Simulation summary

SiO2 on Si3N4, added P atom (bonded to 3 N at 1.70 to 1.76 Å; 2.1 Å into the amorphous Si3N4 from the interface) at a Si dangling bond (backed by three N) with P in place of the Si (charge 0; 2.1 Å into the amorphous Si3N4 from the interface) in a stack / HSE06 hybrid DFT (remark: one small model of the interface) / ground-state intrinsic atomic orbital (IAO) charge on the phosphorus atom: 0.99 e